First-principles data

Crystal  Symmetry  Case  Theory  Remark  Result
cuprite (Cu2O)  -  N_{O}-Zn_{Cu} pair, charge 0, atom: Cu with 1 N at 1.82 Å and 1 O at 1.86 Å, 1.8 Å from the defect  PBEsol ΔSCF on r²SCAN geometries  such values missed their lab check, which had only other elements  Cu 2p core-level shift relative to the perfect crystal -0.01 eV
zinc-blende GaAs  F-43m, cubic  Cu_{Ga}-V_{As} pair, charge -1, atom: Cu with 3 As at 2.30 to 2.31 Å, part of the defect  PBEsol ΔSCF on r²SCAN geometries  such values missed their lab check, which had only other elements; one k-point can split like atoms by about 0.3 eV  Cu 2p binding energy minus that of copper substituting for gallium in charge state -2 0.31 eV